Computed values

L10 CrPt [P4/mmm] was studied in r2SCAN, where its Vzz(Cr) equals 0.15 ×10²¹ V/m², its magnitude of CQ(Cr) equals 0.531 MHz, its highest nuclear quadrupole resonance frequency of chromium equals 0.266 MHz, its Vzz(Pt) equals 1.85 ×10²¹ V/m² and its quadrupole asymmetry parameter for platinum equals 0.00. A Pm substitutional on Ca in dolomite CaMg(CO3)2 was studied in r2SCAN with HSE06 band edges (remark: 4f levels left out), where its (-/2-) CTL below the CBM equals 0.50 eV. Sr4Ca3Ag2 [C2/m] was studied in r2SCAN, where its ρ × λ (worst axis) equals 47.7 ×10⁻¹⁶ Ω m². Measurements on MgCu2 (Fd-3m) find a shear modulus of 36 GPa (Voigt average from measured stiffnesses), a C11 of 125 GPa and a C12 of 71.7 GPa. MgCu2 [No. 227] was studied in r2SCAN, where its shear modulus of a randomly oriented polycrystal equals 40.7 GPa, its polycrystalline elastic modulus E equals 108 GPa, its isotropic Poisson ratio ν equals 0.324, its elastic stiffness constant C11 equals 145 GPa, its elastic stiffness constant C12 equals 81.3 GPa and its elastic stiffness constant C13 equals 81.3 GPa.